Relaxed structures from a DFT study of interstitial N near the interface of SiO2 on Si3N4

They can include metastable forms and reference structures, such as a clean host or a free molecule. Learned potentials proposed many of the starting structures, and made any amorphous part.

A periodic cell (H11N82O75Si97, charge +1), relaxed in r2SCAN:
265
Lattice="11.3 0 0 0 11.3 0 0.0291 0.0511 25.4063" pbc="T T T"
O 6.255 10.153 0.142
Si 6.832 8.633 0.224
N 1.737 6.454 0.298
Si 3.174 9.725 0.288
O 10.445 10.595 0.337
O 8.936 5.898 0.356
N 10.675 7.867 0.405
Si 9.562 2.259 0.707
O 4.947 5.931 0.794
N 4.138 8.359 0.8
N 1.623 9.262 0.84
O 11.028 2.933 0.936
Si 1.101 2.008 1.046
Si 6.076 4.812 1.105
N 3.722 11.142 1.085
N 8.253 3.11 1.348
Si 3.432 3.821 1.309
Si 5.462 10.912 1.291
Si 9.953 6.616 1.376
N 6.218 1.035 1.658
O 2.5 2.537 1.671
N 5.035 3.515 1.744
N 6.593 7.981 1.814
N 9.209 0.875 1.866
Si 1.464 6.113 1.911
Si 10.559 11.128 1.891
N 11.142 5.498 1.975
Si 7.721 1.603 2.125
N 0.621 0.883 2.228
N 2.662 4.965 2.309
Si 4.987 8.402 2.351
N 7.036 5.31 2.479
Si 1.242 9.17 2.526
Si 5.453 2.158 2.747
Si 7.958 3.915 2.844
N 5.137 10.038 2.804
N 9.107 7.117 2.866
H 10.212 9.033 2.876
N 10.926 9.76 2.865
Si 3.694 11 2.871
Si 7.349 6.971 2.97
N 1.428 7.527 3.029
Si 10.913 4.628 3.441
H 3.67 6.766 3.39
N 7.005 2.557 3.455
N 2.306 10.157 3.497
N 4.219 1.243 3.631
N 0.82 3.442 3.724
N 4.384 7.431 3.65
Si 0.655 1.722 3.811
N 9.397 3.947 3.801
Si 2.328 4.246 3.818
H 9.679 1.959 4.138
N 10.429 1.38 4.49
Si 9.63 6.746 4.49
N 11.127 5.989 4.614
N 6.793 7.512 4.612
N 2.407 5.668 4.721
Si 1.304 6.887 4.653
N 1.857 1.112 4.929
N 3.373 3.496 4.944
Si 3.453 1.841 5.097
Si 5.208 7.174 5.138
Si 1.798 10.691 5.051
H 7.421 2.532 5.211
N 8.425 5.733 5.242
Si 8.97 4.167 5.527
N 9.371 7.955 5.688
N 0.183 10.357 5.713
Si 10.246 0.518 5.879
Si 3.346 4.955 5.899
N 4.922 5.582 5.926
N 8.066 2.788 5.974
Si 7.809 7.136 5.999
N 1.726 7.676 6.182
H 5.46 10.65 6.216
N 8.973 10.759 6.239
Si 9.985 9.348 6.335
N 2.939 10.173 6.253
H 10.775 5.12 6.48
N 4.808 8.135 6.595
N 4.135 1.551 6.668
N 10.131 4.384 6.738
Si 3.173 8.546 6.746
Si 4.271 11.139 6.904
N 2.335 5.15 7.337
N 10.871 0.887 7.373
Si 5.807 5.306 7.396
N 6.936 6.645 7.403
Si 0.48 10.681 7.485
Si 7.485 2.484 7.556
Si 1.66 6.666 7.625
N 7.319 9.255 7.571
N 6.079 3.574 7.686
Si 7.97 10.762 7.678
N 6.847 0.863 7.862
Si 6.146 8.178 7.861
N 10.81 9.298 7.876
Si 4.698 2.557 8.078
N 1.701 0.237 8.297
N 0.619 3.204 8.297
Si 10.24 3.782 8.294
N 2.843 7.81 8.448
Si 0.616 1.551 8.509
N 8.971 2.64 8.482
N 4.308 10.879 8.617
Si 2.004 4.089 8.652
N 4.795 5.628 8.753
N 0.352 6.691 8.758
N 3.32 3.132 8.911
N 1.888 8.857 8.967
Si 0.157 8.356 9.109
N 8.886 11.077 9.144
Si 5.756 0.378 9.175
H 5.049 4.984 9.494
Si 4.229 7.022 9.528
N 5.461 8.189 9.498
Si 2.818 11.121 9.512
Si 9.434 1.373 9.55
N 5.139 1.849 9.685
N 10.16 4.72 9.735
N 11.118 1.253 10.005
N 2.323 9.574 10.099
N 1.737 4.866 10.181
Si 0.192 5.631 10.239
N 6.465 10.653 10.306
H 9.455 4.435 10.399
Si 3.661 2.356 10.453
N 2.497 1.082 10.733
N 11.128 8.693 10.749
Si 8.073 11.124 10.651
N 8.473 1.526 10.945
H 8.918 7.254 10.869
Si 5.836 9.164 10.87
N 3.865 6.478 11.1
Si 0.682 0.872 11.417
Si 2.922 5.015 11.416
Si 1.341 9.199 11.47
N 3.737 3.516 11.746
Si 10.069 7.645 11.693
N 11.175 6.288 11.826
O 7.051 8.738 11.905
N 4.497 9.169 12.002
N 8.73 10.723 12.214
N 1.011 10.662 12.259
Si 3.814 7.63 12.398
Si 9.105 1.139 12.469
N 2.075 7.979 12.454
N 10.806 1.585 12.609
O 2.189 5.375 12.824
O 5.684 4.747 12.961
Si 1.144 6.606 12.972
Si 7.449 9.927 12.995
N 6.112 11.064 13.053
Si 4.598 3.557 13.298
N 9.697 8.23 13.26
Si 4.638 10.253 13.378
H 10.209 9.085 13.465
O 5.461 2.248 13.623
O 3.285 11.136 13.577
O 8.086 1.622 13.658
O 7.546 6.758 13.849
N 4.711 7.038 13.803
Si 1.722 10.742 13.824
Si 6.097 5.975 13.933
Si 6.556 1.139 13.977
Si 0.134 1.889 14.153
O 1.256 3.045 14.171
O 0.825 6.871 14.544
Si 8.501 7.95 14.482
O 0.894 0.539 14.631
O 3.647 3.757 14.639
N 7.618 9.427 14.638
O 1.526 9.411 14.682
N 4.889 9.548 14.948
O 10.292 2.23 15.217
O 6.296 5.19 15.343
Si 4.549 7.918 15.293
Si 2.287 3.271 15.423
O 6.459 0.52 15.488
Si 1.537 8.013 15.48
Si 6.349 10.178 15.656
O 3.063 7.623 15.835
O 9.211 7.744 15.913
O 2.466 1.84 16.223
O 5.66 7.406 16.376
O 1.548 4.326 16.46
Si 6.387 5.986 16.745
Si 10.265 1.997 16.815
O 10.542 5.769 16.819
O 0.819 8.236 16.897
O 0.112 0.956 17.248
O 8.77 1.546 17.152
Si 9.367 6.798 17.22
O 6.232 9.951 17.264
Si 1.719 0.883 17.363
Si 0.24 4.647 17.419
O 7.878 6.143 17.353
O 1.994 10.561 17.474
O 10.605 3.352 17.593
O 5.518 5.132 17.76
Si 1.227 9.257 18.108
O 4.709 2.788 18.367
Si 7.997 1.787 18.544
O 7.309 3.255 18.596
O 9.733 7.526 18.634
Si 5.862 10.769 18.625
O 4.399 0.155 18.736
O 6.851 0.71 18.721
O 2.283 1.573 18.718
Si 5.827 3.902 18.746
O 11.11 9.737 18.741
O 0.621 5.112 18.905
Si 3.849 1.637 19.12
O 2.089 8.388 19.198
Si 10.002 8.857 19.538
O 9.082 1.484 19.695
O 8.567 9.558 19.768
O 6.039 9.835 19.942
O 5.736 4.596 20.196
O 3.816 6.526 20.194
Si 0.734 4.964 20.51
Si 2.499 7.45 20.477
O 3.93 2.098 20.667
O 1.823 3.787 20.73
Si 7.38 9.83 20.857
O 1.308 6.43 20.956
O 10.621 8.749 21.049
Si 4.817 5.587 21.082
Si 8.972 0.988 21.231
O 10.64 4.542 21.292
Si 3.122 3.216 21.507
O 7.679 11.312 21.491
O 10.253 0.077 21.602
O 2.893 8.443 21.711
O 8.925 2.409 22.015
O 3.972 4.52 21.976
O 5.751 6.536 21.974
O 7.27 8.699 22.015
Si 10.847 9.971 22.122
O 1.127 10.273 22.349
Si 10.009 3.544 22.451
O 2.634 2.42 22.806
Si 6.777 7.396 22.865
Si 2.183 9.2 22.936
O 11.239 2.652 22.992
O 8.042 6.458 23.271
O 10.129 9.485 23.487
Si 1.369 2.902 23.656
O 9.291 4.307 23.699
O 1.418 4.585 23.719
O 1.249 8.141 23.751
O 3.643 6.532 23.986
O 3.203 9.819 24.048
Si 8.276 5.339 24.428
N 6.072 7.787 24.383
Si 2.504 5.482 24.541
H 9.432 1.821 24.748
O 1.455 1.855 24.899
O 6.871 4.747 25.043
Si 4.663 7.162 25.115
Si 9.921 9.279 25.066
O 3.322 4.225 25.168
Si 1.027 7.979 25.335
O 8.4 8.898 25.317

A periodic cell (H11N82O75Si97, net moment 1 μB), relaxed in r2SCAN:
265
Lattice="11.3 0 0 0 11.3 0 0.0291 0.0511 25.4063" pbc="T T T"
O 6.261 10.141 0.13
Si 6.83 8.621 0.222
O 8.98 5.87 0.338
N 1.759 6.465 0.346
Si 3.177 9.725 0.317
N 10.683 7.855 0.423
O 10.458 10.572 0.362
Si 9.608 2.234 0.723
O 4.969 5.904 0.761
N 4.147 8.352 0.802
N 1.639 9.262 0.899
O 11.057 2.936 0.963
Si 1.123 2 1.079
Si 6.096 4.773 1.055
N 3.74 11.139 1.099
N 8.273 3.079 1.301
Si 3.445 3.818 1.324
Si 5.477 10.906 1.286
Si 9.975 6.591 1.387
N 6.245 1.027 1.624
O 2.531 2.523 1.681
N 5.056 3.494 1.706
N 6.582 7.951 1.8
N 9.244 0.861 1.888
Si 10.594 11.109 1.923
N 11.173 5.492 2.001
Si 1.493 6.119 1.967
Si 7.747 1.584 2.102
N 0.646 0.871 2.251
N 2.686 4.953 2.337
N 7.076 5.26 2.4
Si 4.991 8.403 2.362
Si 1.281 9.183 2.607
Si 5.488 2.149 2.723
Si 8.008 3.884 2.814
N 9.097 7.086 2.849
N 5.177 10.039 2.797
Si 7.339 6.901 2.912
N 10.957 9.757 2.903
Si 3.728 11.004 2.899
H 10.247 9.033 2.966
N 1.442 7.525 3.092
N 7.037 2.544 3.424
Si 10.952 4.588 3.453
H 3.464 7.015 3.455
N 4.285 1.251 3.633
N 2.361 10.169 3.551
N 9.476 3.809 3.74
N 4.333 7.476 3.661
N 0.858 3.409 3.753
Si 2.357 4.231 3.849
Si 0.697 1.678 3.876
H 9.693 1.67 4.194
Si 9.59 6.694 4.476
N 6.729 7.337 4.527
N 10.513 1.24 4.592
N 11.101 5.985 4.638
Si 1.287 6.894 4.743
N 2.367 5.647 4.75
N 1.958 1.125 4.937
N 3.42 3.51 4.976
Si 3.522 1.851 5.109
N 8.372 5.515 5.056
Si 5.158 7.172 5.13
H 7.422 2.431 5.201
Si 1.9 10.7 5.164
Si 9.01 4.013 5.463
N 9.129 7.787 5.702
Si 7.701 6.808 5.848
N 0.393 10.337 5.833
Si 10.356 0.212 5.904
N 8.071 2.689 5.956
Si 3.287 4.957 5.956
N 4.842 5.63 6.01
N 1.803 7.665 6.242
N 8.869 10.715 6.224
N 3.098 10.129 6.276
H 5.591 10.657 6.379
H 10.692 5.154 6.463
N 4.979 8.22 6.548
N 4.224 1.536 6.667
N 10.062 4.408 6.731
Si 9.102 9.072 6.75
Si 3.291 8.499 6.832
Si 4.336 11.128 6.952
N 2.29 5.128 7.377
Si 5.785 5.264 7.42
N 6.973 6.559 7.36
N 10.726 0.691 7.484
Si 7.492 2.486 7.546
N 6.087 3.549 7.644
N 7.548 9.199 7.63
Si 0.458 10.451 7.591
Si 1.784 6.727 7.749
Si 7.964 10.891 7.724
Si 6.254 8.129 7.811
N 10.429 9.101 7.818
N 6.822 0.888 7.926
N 1.778 0.373 8.12
Si 4.702 2.557 8.076
N 0.562 3.162 8.242
Si 10.222 3.787 8.276
Si 0.575 1.493 8.398
N 3.105 7.637 8.372
N 8.956 2.648 8.485
Si 1.956 4.034 8.634
N 4.314 10.907 8.691
N 3.293 3.09 8.888
N 4.914 5.533 8.855
N 0.425 6.715 8.862
N 1.191 9.368 8.859
Si 11.134 8.307 9.095
N 8.874 11.08 9.181
Si 5.735 0.424 9.254
Si 4.29 6.996 9.448
N 5.585 8.156 9.449
Si 2.763 11.256 9.417
Si 9.475 1.362 9.517
H 5.324 4.992 9.61
N 5.155 1.91 9.73
N 10.153 4.741 9.715
N 1.94 9.751 9.897
N 11.151 1.236 9.974
N 1.72 4.79 10.193
Si 0.206 5.614 10.249
N 6.482 10.663 10.319
H 9.477 4.404 10.388
Si 3.647 2.382 10.453
Si 8.082 11.157 10.676
N 2.496 1.101 10.751
N 10.937 8.627 10.79
Si 5.864 9.15 10.825
N 8.512 1.546 10.939
H 8.815 7.068 11.027
N 3.88 6.494 11.051
Si 0.696 0.893 11.383
Si 2.943 5.035 11.372
Si 1.178 9.19 11.403
N 3.736 3.534 11.742
Si 9.995 7.533 11.765
N 11.162 6.224 11.863
O 7.04 8.745 11.92
N 4.472 9.191 11.912
N 0.966 10.656 12.226
N 8.732 10.743 12.237
Si 3.782 7.651 12.318
N 2.03 8.004 12.346
Si 9.12 1.164 12.466
N 10.82 1.607 12.594
O 2.242 5.42 12.8
O 5.672 4.767 12.947
Si 1.155 6.611 12.936
Si 7.444 9.942 12.994
N 6.106 11.081 13.034
Si 4.586 3.575 13.28
N 9.66 8.188 13.311
Si 4.626 10.266 13.311
H 10.195 9.035 13.479
O 3.272 11.142 13.509
O 8.08 1.646 13.648
O 5.453 2.268 13.607
N 4.677 7.074 13.76
Si 1.715 10.736 13.768
Si 6.05 5.998 13.922
O 7.503 6.776 13.894
Si 6.549 1.16 13.954
Si 0.148 1.893 14.133
O 1.25 3.066 14.173
O 0.86 6.887 14.516
Si 8.459 7.967 14.521
O 0.921 0.544 14.601
O 3.645 3.766 14.636
O 1.549 9.413 14.648
N 7.594 9.453 14.645
N 4.866 9.572 14.898
O 10.298 2.212 15.201
O 6.227 5.195 15.332
Si 4.536 7.943 15.254
Si 2.284 3.289 15.417
O 6.437 0.547 15.471
Si 1.548 8.027 15.462
Si 6.312 10.207 15.629
O 3.068 7.643 15.846
O 9.164 7.781 15.96
O 2.451 1.86 16.229
O 5.653 7.428 16.34
O 1.546 4.352 16.451
Si 6.354 5.998 16.726
Si 10.263 2 16.798
O 10.523 5.783 16.816
O 0.819 8.251 16.877
O 8.764 1.564 17.14
O 0.102 0.955 17.246
Si 9.337 6.798 17.232
O 6.177 9.971 17.238
O 7.85 6.128 17.338
Si 1.709 0.892 17.361
Si 0.234 4.663 17.403
O 1.985 10.57 17.48
O 10.608 3.36 17.567
O 5.493 5.152 17.759
Si 1.222 9.256 18.103
O 4.689 2.803 18.369
Si 7.986 1.795 18.53
O 7.29 3.26 18.584
Si 5.843 10.779 18.611
O 4.386 0.171 18.747
O 6.842 0.713 18.696
O 2.267 1.581 18.721
Si 5.811 3.917 18.737
O 9.71 7.505 18.656
O 11.1 9.716 18.739
O 0.619 5.115 18.892
Si 3.833 1.651 19.127
O 2.085 8.392 19.198
Si 9.992 8.845 19.547
O 9.068 1.484 19.683
O 8.561 9.559 19.76
O 6.034 9.838 19.922
O 5.73 4.607 20.189
O 3.813 6.542 20.205
Si 0.735 4.966 20.498
Si 2.491 7.461 20.487
O 3.92 2.105 20.674
O 1.833 3.798 20.721
Si 7.371 9.83 20.845
O 1.298 6.435 20.945
Si 4.817 5.598 21.085
O 10.606 8.74 21.058
Si 8.968 0.982 21.22
O 10.643 4.53 21.268
Si 3.119 3.228 21.519
O 7.666 11.317 21.474
O 10.24 0.059 21.592
O 2.869 8.446 21.728
O 8.94 2.4 22.004
O 3.977 4.529 21.977
O 5.766 6.535 21.967
O 7.264 8.701 22.002
Si 10.832 9.96 22.14
Si 10.027 3.534 22.438
O 1.111 10.264 22.365
O 2.637 2.443 22.823
Si 6.787 7.396 22.866
O 11.261 2.653 22.979
Si 2.17 9.2 22.969
O 8.063 6.471 23.265
O 10.115 9.482 23.504
Si 1.374 2.915 23.685
O 9.309 4.308 23.669
O 1.405 4.6 23.743
O 1.247 8.149 23.798
O 3.629 6.533 23.992
O 3.191 9.829 24.071
Si 8.302 5.336 24.413
N 6.07 7.782 24.373
Si 2.493 5.492 24.576
H 9.523 1.781 24.762
O 1.457 1.861 24.918
O 6.891 4.732 24.99
Si 4.665 7.155 25.117
Si 9.925 9.263 25.092
O 3.305 4.223 25.181
O 8.402 8.873 25.324
Si 1.041 7.988 25.392

A periodic cell (H11N82O75Si97, charge -1), relaxed in r2SCAN:
265
Lattice="11.3 0 0 0 11.3 0 0.0291 0.0511 25.4063" pbc="T T T"
O 6.25 10.146 0.131
Si 6.817 8.625 0.225
O 8.98 5.866 0.33
Si 3.167 9.726 0.327
N 1.751 6.468 0.354
N 10.671 7.854 0.423
O 10.443 10.573 0.367
Si 9.599 2.234 0.731
O 4.966 5.9 0.75
N 4.139 8.354 0.805
N 1.629 9.264 0.906
O 11.049 2.938 0.959
Si 1.112 2 1.087
Si 6.089 4.768 1.052
N 3.729 11.142 1.102
N 8.265 3.083 1.305
Si 3.435 3.817 1.327
Si 5.465 10.912 1.289
Si 9.967 6.588 1.39
N 6.237 1.032 1.621
O 2.525 2.519 1.676
N 5.048 3.492 1.699
N 6.57 7.952 1.797
N 9.232 0.862 1.891
Si 10.583 11.111 1.933
N 11.168 5.494 2.004
Si 1.488 6.121 1.98
Si 7.737 1.589 2.108
N 0.632 0.874 2.256
N 2.677 4.949 2.336
N 7.068 5.258 2.389
Si 4.985 8.409 2.372
Si 1.273 9.189 2.621
Si 5.478 2.152 2.725
Si 8.002 3.888 2.823
N 9.081 7.083 2.838
N 5.171 10.047 2.795
Si 7.322 6.897 2.911
N 10.945 9.755 2.905
Si 3.717 11.009 2.91
H 10.234 9.035 2.983
N 1.44 7.528 3.101
N 7.026 2.549 3.424
Si 10.945 4.593 3.463
H 3.375 7.17 3.481
N 4.278 1.256 3.631
N 2.349 10.178 3.557
N 0.85 3.41 3.749
N 9.47 3.81 3.743
N 4.313 7.487 3.661
Si 0.687 1.68 3.892
Si 2.35 4.231 3.854
H 9.687 1.683 4.245
Si 9.572 6.697 4.471
N 6.694 7.323 4.51
N 10.512 1.239 4.616
N 11.085 5.993 4.636
N 2.349 5.644 4.75
Si 1.276 6.895 4.765
N 1.956 1.132 4.936
N 3.416 3.515 4.974
N 8.354 5.515 5.042
Si 3.519 1.857 5.116
Si 5.127 7.18 5.139
H 7.42 2.435 5.208
Si 1.892 10.708 5.191
Si 9.003 4.024 5.475
N 9.088 7.801 5.66
Si 7.676 6.812 5.831
Si 10.361 0.21 5.94
N 0.391 10.351 5.861
N 8.073 2.692 5.956
Si 3.27 4.963 5.966
N 4.825 5.635 6.017
N 1.804 7.663 6.244
N 8.865 10.72 6.219
N 3.11 10.135 6.262
H 5.594 10.679 6.347
H 10.645 5.206 6.506
N 4.963 8.233 6.544
N 4.229 1.545 6.66
Si 9.091 9.066 6.74
N 10.037 4.435 6.751
Si 3.27 8.514 6.862
Si 4.343 11.133 6.945
N 6.959 6.564 7.346
N 2.278 5.131 7.38
Si 5.779 5.263 7.422
N 10.711 0.689 7.528
Si 7.495 2.484 7.55
N 6.088 3.548 7.634
N 7.524 9.203 7.604
Si 0.45 10.416 7.644
Si 7.957 10.884 7.714
Si 1.779 6.741 7.771
Si 6.238 8.135 7.804
N 10.385 9.071 7.799
N 6.825 0.889 7.922
N 1.804 0.381 8.113
Si 4.7 2.559 8.076
N 0.56 3.157 8.236
Si 10.222 3.783 8.287
Si 0.603 1.483 8.405
N 3.141 7.595 8.365
N 8.961 2.639 8.478
Si 1.95 4.035 8.635
N 4.332 10.906 8.673
N 1.22 9.326 8.756
N 3.292 3.094 8.887
N 4.937 5.521 8.874
N 0.415 6.704 8.861
Si 11.17 8.338 9.064
Si 5.734 0.424 9.246
N 8.865 11.057 9.173
Si 2.756 11.194 9.419
Si 9.509 1.325 9.474
Si 4.303 6.984 9.457
N 5.594 8.151 9.454
H 5.353 4.972 9.619
N 5.159 1.914 9.724
N 10.153 4.729 9.731
N 2.011 9.72 9.897
N 11.173 1.225 9.977
N 1.718 4.788 10.196
Si 0.204 5.622 10.242
N 6.478 10.673 10.327
Si 3.643 2.37 10.446
H 9.504 4.36 10.413
Si 8.084 11.165 10.666
N 2.514 1.086 10.754
N 10.966 8.649 10.769
Si 5.869 9.153 10.822
N 8.543 1.543 10.912
H 8.837 7.101 11.007
N 3.89 6.488 11.06
Si 1.222 9.223 11.342
Si 0.73 0.871 11.375
Si 2.941 5.035 11.372
N 3.737 3.531 11.741
Si 10.024 7.567 11.735
N 11.169 6.241 11.857
O 7.051 8.748 11.916
N 4.492 9.188 11.926
N 0.97 10.651 12.243
N 8.736 10.751 12.231
Si 3.777 7.658 12.314
Si 9.138 1.169 12.443
N 2.04 8.023 12.355
N 10.834 1.604 12.59
O 2.241 5.426 12.801
O 5.682 4.766 12.949
Si 1.163 6.633 12.924
Si 7.454 9.947 12.983
N 6.113 11.082 13.041
Si 4.59 3.574 13.269
N 9.675 8.202 13.296
Si 4.633 10.265 13.312
H 10.199 9.058 13.457
O 3.278 11.135 13.528
O 8.09 1.658 13.626
O 5.461 2.272 13.614
N 4.684 7.075 13.767
Si 1.715 10.73 13.768
Si 6.564 1.166 13.944
Si 6.056 6.003 13.916
O 7.513 6.777 13.892
Si 0.156 1.886 14.125
O 1.25 3.07 14.18
O 0.868 6.888 14.516
Si 8.476 7.973 14.499
O 0.937 0.55 14.614
O 3.653 3.767 14.635
N 7.609 9.456 14.638
O 1.548 9.424 14.677
N 4.879 9.574 14.906
O 10.306 2.209 15.2
O 6.238 5.202 15.331
Si 4.545 7.946 15.253
Si 2.292 3.292 15.41
O 6.462 0.555 15.467
Si 1.555 8.025 15.459
Si 6.329 10.213 15.615
O 3.077 7.649 15.852
O 9.174 7.78 15.948
O 2.462 1.868 16.236
O 5.655 7.432 16.353
O 1.558 4.355 16.455
Si 6.361 6.004 16.722
Si 10.273 2 16.792
O 10.527 5.782 16.814
O 0.83 8.239 16.884
O 8.774 1.567 17.143
Si 9.343 6.802 17.22
O 6.201 9.981 17.232
O 0.108 0.957 17.253
O 7.858 6.133 17.34
Si 1.716 0.893 17.355
Si 0.242 4.663 17.396
O 1.991 10.57 17.485
O 10.616 3.36 17.565
O 5.507 5.153 17.759
Si 1.228 9.254 18.099
O 4.699 2.805 18.378
Si 7.997 1.797 18.531
O 7.301 3.263 18.593
O 9.715 7.507 18.649
Si 5.855 10.782 18.6
O 4.397 0.173 18.742
O 6.85 0.72 18.706
O 2.274 1.577 18.721
Si 5.822 3.92 18.738
O 11.107 9.716 18.741
O 0.622 5.117 18.889
Si 3.838 1.651 19.126
O 2.088 8.396 19.206
Si 9.997 8.844 19.543
O 9.078 1.483 19.684
O 8.566 9.559 19.759
O 6.04 9.84 19.913
O 5.735 4.61 20.191
O 3.809 6.54 20.207
Si 0.734 4.964 20.494
Si 2.489 7.46 20.49
O 3.918 2.101 20.677
O 1.832 3.797 20.72
Si 7.373 9.829 20.841
O 1.296 6.432 20.946
Si 4.816 5.597 21.085
O 10.604 8.737 21.058
Si 8.971 0.979 21.219
O 10.641 4.527 21.262
Si 3.116 3.225 21.52
O 7.668 11.315 21.472
O 10.242 0.056 21.593
O 2.867 8.439 21.737
O 8.94 2.396 22.004
O 3.977 4.526 21.974
O 5.759 6.538 21.968
O 7.259 8.7 21.997
Si 10.83 9.954 22.143
Si 10.025 3.534 22.436
O 1.109 10.257 22.365
O 2.632 2.446 22.826
Si 6.779 7.399 22.87
O 11.261 2.656 22.976
Si 2.166 9.194 22.977
O 8.054 6.473 23.264
O 10.111 9.483 23.507
Si 1.37 2.919 23.693
O 9.301 4.312 23.657
O 1.397 4.605 23.744
O 1.239 8.148 23.805
O 3.618 6.536 23.995
O 3.183 9.829 24.076
Si 8.296 5.335 24.411
N 6.058 7.789 24.37
Si 2.483 5.497 24.585
H 9.511 1.784 24.768
O 1.447 1.862 24.921
O 6.885 4.728 24.983
Si 4.655 7.159 25.121
Si 9.915 9.263 25.097
O 3.294 4.223 25.182
O 8.389 8.874 25.314
Si 1.032 7.99 25.402
